First-principles data

| compound | symmetry | case | functional | result |
|---|---|---|---|---|
| triclinic Cd4Hg2MgZnTe8 | No. 1 | - | r2SCAN | reciprocal of the direction-averaged inverse hole effective mass 0.183 m₀; mixing energy relative to Cd2HgZnTe4 and Cd2HgMgTe4 in the Cm structure 0.678 meV atom⁻¹ |
| hP16-tungsten triboride | - | neutral vacancy on the tungsten sublattice (V(W)) (site 1 of 2), simulation box of 48 atoms | HSE03 | electronic density of states near the Fermi level (within about 0.4 eV) 0.229 states/eV per atom |